crystal	space group	system	method	remark	result
bare Si(100) in the p(2×2) buckled-dimer reconstruction	-	C atom (in C2H6B; bonded to 3 H and B; one of 2 alike) of reacted BMe3 (split into C2H6B (on Si) and CH3 (on Si)), coverage 0.85 per nm²	r2SCAN+rVV10	other products may be lower	smallest bond length d(C–H) 1.09 Å; d_max(C–H) 1.10 Å; C-B bond distance 1.56 Å; height relative to the topmost heavy atom of the surface before adsorption 2.4 Å
bare Mo(110) versus amorphous Si3N4 with 4.3 NH2 and 4.3 NH per nm²	-	initial uptake of bis(cyclopentadienyl)dihydridomolybdenum after the inhibitor aniline (100 Pa; a layer with a one-molecule gap in each cell wherever it stays), precursor at 10 Pa	transition-state theory on rev-vdW-DF2//r2SCAN+rVV10 (no better than guessing on published processes)	this method missed its lab check on sticking probabilities; first steps on ideal surfaces, not a film's selectivity; one patch of a glass that a learned potential made; the slab has a lower form; this approach missed its lab check on selectivity; uptake on Mo(110) may be too high	log10 of the uptake rate ratio of Mo(110) to Si3N4 at 150 °C 21.3; log10 of the uptake rate ratio of Mo(110) to Si3N4 at 250 °C 18.3; log10 of the uptake rate ratio of Mo(110) to Si3N4 at 350 °C 16.2
a free-standing (101) film of 3 cation layers cut from tetragonal (P42/nmc) HfO2	-	indexed on a 3.6 × 3.6 × 5.2 Å cell, bare	PBEsol on r2SCAN+rVV10 geometries	not checked against measurements	γ_surf (mean of both faces) 1.23 J m-2; E − E(bulk monoclinic P21/c) 707.6 meV per cation; ΔE_bulk of the parent phase relative to the m-phase (P21/c) 134.8 meV per cation; absolute difference in E_vac between the top and bottom surfaces 0.00 eV
Y atom inserted into amorphous InGaZnO4	-	charge +3, mean over cells	r2SCAN	not checked against measurements; a learned potential made the glass	activation barrier for moving 10 Å from the ground-state site 3.57 eV
RuAl	#221	Pt occupying the Al site at the (110) glide plane, sheared to the top of the [001] slip barrier,	RPBE on r2SCAN geometries	not checked against measurements; the reference site may not be converged; the straight path's top, though a path that relaxes sideways is lower	ΔE_seg (site adjacent to the fault plane, nearest position, negative = segregation favored) 0.622 eV; segregation energy at the lowest-energy site near the fault (negative = bound) -0.180 eV
amorphous WO3, OH coverage 4.1 nm⁻² (native WOx model)	-	MoO2Cl2 adsorbed on a full inhibitor layer of ethanol (bound by EtOH + OH* → C2H5O* + H2O; 3.4 per nm²), 1.46 nm² cell	rev-vdW-DF2//r2SCAN+rVV10	not checked against measurements; one patch of a glass that a learned potential made	non-dissociative adsorption energy (negative if bound) -0.61 eV
methylated amorphous SiO2 with 2.8 × 10¹⁴ Si-CH3/cm² and 1.4 × 10¹⁴ OH/cm² (SiOCH model)	-	bis(ethylcyclopentadienyl)ruthenium adsorbed on a full inhibitor layer of bis(dimethylamino)dimethylsilane (bound by SiMe2(NMe2)2 + H* → SiC4H12N* + C2H7N; 0.7 per nm²), 1.45 nm² cell	transition-state theory on ωB97M-V//r2SCAN+rVV10	not checked against measurements; one patch of a glass that a learned potential made; the slab may have a lower form; with estimated vibrations	activation energy for molecular desorption from the Arrhenius equation at 250 °C 0.77 eV; log10 of the rate coefficient for molecular desorption in s⁻¹ at 150 °C 9.1; log10 of the rate coefficient for molecular desorption in s⁻¹ at 250 °C 10.9; log10 of the rate coefficient for molecular desorption in s⁻¹ at 350 °C 12.0
Y2AlGe3	#62	r2SCAN structure, axes b < a < c	HSE06	-	ballistic conductance per unit area across the (111) plane 0.270 ×10¹⁵ S/m²